We ran transition-state theory on HSE06-D3(BJ)//r²SCAN+rVV10 on the reaction O-H* + Mo(PhEt)2 → O-Mo(PhEt)(PhEt·H)* (Mo(PhEt)2 = bis(ethylbenzene)molybdenum) at a full inhibitor layer of butylphosphonic acid (bound by BuPO3H2 + OH* → PC4H10O3* + H2O; 3.4 per nm²), less one molecule per cell, on amorphous SiO<sub>2</sub> with 4.1 OH/nm² (1.45 nm² cell, gas at 10 Pa) (remark: not checked against measurements; a spectator ligand has slipped on or left its metal; an unconfirmed saddle; one patch of a glass that a learned potential made; the slab has a lower form; with estimated vibrations) and found that its Arrhenius parameter E<sub>a</sub> for the rate constant from the adsorbed state at 250 °C is 3.25 eV, its decadic logarithm of the rate coefficient in s⁻¹ for reaction out of the adsorbed state at 250 °C is -18.5, its log10 of the reverse rate constant in s⁻¹ at 250 °C is -5.4 and its log10 of the reaction probability per surface collision at 250 °C is -29.0. When the reaction [C5H7O2]* + MoO2Cl2 → Cl* + [C5H7O2]MoO2Cl at a full inhibitor layer of acetylacetone (enol) (bound by Hacac + NH2* → C5H7O2* + NH3; 3.4 per nm²) on a-Si<sub>3</sub>N<sub>4</sub> with 4.3 NH<sub>2</sub>/nm² and 4.3 NH/nm² (1.16 nm² cell, gas at 10 Pa) is calculated with transition-state theory on HSE06-D3(BJ)//r²SCAN+rVV10 (remark: not checked against measurements; a higher saddle may lie on the way; its edge-sharing tetrahedra may be unusually reactive; one patch of a glass that a learned potential made; the slab has a lower form; with estimated vibrations), the Arrhenius parameter E<sub>a</sub> for the rate constant from the adsorbed state at 400 °C is 3.62 eV, the decadic logarithm of the rate coefficient in s⁻¹ for reaction out of the adsorbed state at 400 °C is -13.9, the log10 of the reverse rate constant in s⁻¹ at 400 °C is -6.4 and the log10 of the reaction probability per surface collision at 400 °C is -24.8.